Simulation summary

Crystal	System	Method	Remark	BDE(0 K) [eV]
reaction ScCl3(NH3)(g) → ScCl3(g) + NH3(g)	-	CCSD(T)//ωB97X-D3(BJ)	not checked against measurements	1.65
gas-phase dissociation AuMe(PMe3) → Au(PMe3) + CH3	-	PBE0-D3(BJ)//ωB97X-D3(BJ)	not checked against measurements	3.19
the gas-phase dissociation TiCp(OMe)2 → TiCp(OMe) + OCH3	-	B2GP-PLYP-D3(BJ)//ωB97X-D3(BJ)	not checked against measurements	4.48
the gas-phase dissociation BH2(PH3) → BH(PH3) + H	-	PBE0-D3(BJ)//ωB97X-D3(BJ)	not checked against measurements	4.05
gas-phase dissociation Ti(NHMe)(OMe)3 → Ti(NHMe)(OMe)2 + OCH3	-	PBE0-D3(BJ)//ωB97X-D3(BJ)	not checked against measurements	3.89
the gas-phase dissociation SiI(NMe2)2 → Si(NMe2)2 + I	-	PBE0-D3(BJ)//ωB97X-D3(BJ)	not checked against measurements	1.72
reaction C2H4(g) → C2H3(g) + H(g)	parent molecule: ethylene	r²SCAN-D4//ωB97X-D3(BJ)	not checked against measurements	4.47
gas-phase dissociation GeCl2(NHMe2) → GeCl(NHMe2) + Cl	-	r²SCAN-D4//ωB97X-D3(BJ)	not checked against measurements	4.18
gas-phase dissociation GeMeBr → GeMe + Br	-	r²SCAN-D4//ωB97X-D3(BJ)	not checked against measurements	3.64
dimer-to-monomer reaction (CuBr)2 → CuBr + CuBr in the vapor phase	-	PBE0-D3(BJ)//ωB97X-D3(BJ)	not checked against measurements	2.29
reaction MoHCl3(g) → MoCl3(g) + H(g)	-	PBE0-D3(BJ)//ωB97X-D3(BJ)	not checked against measurements	2.31
reaction Mo(C2H4)(CO)5(g) → Mo(C2H4)(CO)4(g) + CO(g)	-	B2GP-PLYP-D3(BJ)//ωB97X-D3(BJ)	not checked against measurements	1.53
gas-phase dissociation TeMeCl → TeMe + Cl	-	r²SCAN-D4//ωB97X-D3(BJ)	not checked against measurements	2.63
gas-phase dissociation ScH(NHMe)2 → Sc(NHMe)2 + H	-	r²SCAN-D4//ωB97X-D3(BJ)	not checked against measurements	3.09
gas-phase dissociation SiMe2Et → SiMeEt + CH3	-	r²SCAN-D4//ωB97X-D3(BJ)	not checked against measurements	2.79
gas-phase dissociation SiHMe(OEt) → SiH(OEt) + CH3	-	r²SCAN-D4//ωB97X-D3(BJ)	not checked against measurements	2.36
the gas-phase dissociation IrBr(CO) → IrBr + CO	-	ωB97M-V//ωB97X-D3(BJ)	not checked against measurements	2.33
gas-phase dissociation tBuF → tBu + F	parent molecule: tert-butyl fluoride	ωB97M-V//ωB97X-D3(BJ)	not checked against measurements	4.98
the gas-phase dissociation Et2S → CH3CH2SCH2 + CH3	parent molecule: diethyl sulfide	ωB97M-V//ωB97X-D3(BJ)	not checked against measurements	3.45
gas-phase dissociation GaMe(NCO) → Ga(NCO) + CH3	-	r²SCAN-D4//ωB97X-D3(BJ)	not checked against measurements	0.94
the gas-phase dissociation RuCp(SiH3)(CO) → RuCp(SiH3) + CO	-	PBE0-D3(BJ)//ωB97X-D3(BJ)	not checked against measurements	2.98
reaction NClBr2(g) → NBr2(g) + Cl(g)	-	r²SCAN-D4//ωB97X-D3(BJ)	not checked against measurements	1.44
gas-phase dissociation Rh(Me-amd)(cod) → Rh(Me-amd) + cod	Me-amd: N,N'-dimethylacetamidinato, cod: 1,5-cyclooctadiene	PBE0-D3(BJ)//ωB97X-D3(BJ)	not checked against measurements; a ground state's spin is unsure	3.81
gas-phase dissociation AlH2(NMe2) → AlH2 + NMe2	-	CCSD(T)//ωB97X-D3(BJ)	not checked against measurements	4.13
gas-phase dissociation Sn(allyl)2 → Sn(allyl) + allyl	-	r²SCAN-D4//ωB97X-D3(BJ)	not checked against measurements	1.57
the gas-phase dissociation SF3Br → SF3 + Br	-	CCSD(T)//ωB97X-D3(BJ)	not checked against measurements	1.79
reaction SeF3(g) → SeF2(g) + F(g)	-	PBE0-D3(BJ)//ωB97X-D3(BJ)	not checked against measurements	2.75
gas-phase dissociation ZnMe(OPh) → Zn(OPh) + CH3	-	B2GP-PLYP-D3(BJ)//ωB97X-D3(BJ)	not checked against measurements	3.17
reaction BrF2(g) → BrF(g) + F(g)	-	r²SCAN-D4//ωB97X-D3(BJ)	not checked against measurements	1.72
gas-phase dissociation TiCl(OEt) → TiCl + OEt	-	CCSD(T)//ωB97X-D3(BJ)	not checked against measurements; a structure keeps a stray imaginary mode	5.12
the gas-phase dissociation IrF2(NH2) → IrF2 + NH2	-	ωB97M-V//ωB97X-D3(BJ)	not checked against measurements	2.45
gas-phase dissociation SiH2(PMe3) → SiH(PMe3) + H	-	B2GP-PLYP-D3(BJ)//ωB97X-D3(BJ)	not checked against measurements	3.15